amorphous ZrO2 on amorphous Al2O3, Al atom (bonded to 3 O at 1.86 to 1.89 Å and 1 Zr at 3.15 Å; 1.7 Å from the defect's centre; 1.6 Å into the amorphous Al2O3 from the interface) at an O vacancy (charge 0; 0.1 Å into the amorphous Al2O3 from the interface) in a stack by PBEsol ΔSCF on HSE06 geometries (remark: atoms' shifts narrowly missed their lab check; one small model of the interface; the frozen core made Al's shifts 12% off in test molecules) => Al 2p BE shift vs. the same atom without the defect -1.12 eV, initial-state Al 2p binding energy shift relative to the same atom in the defect-free structure -0.32 eV, final-state contribution to the Al 2p core-level shift relative to the same atom without the defect -0.80 eV
α-aluminium oxide, Pt_i center, charge +4, atom: Al with 6 O at 1.77 to 2.07 Å, 2.4 Å from the defect by HSE06 ΔSCF on r²SCAN geometries (remark: such values missed their lab check, which had only other elements; metastable, as the same atoms form a lower defect) => EB(Al 2p) − EB(Al 2p, perfect crystal) 2.04 eV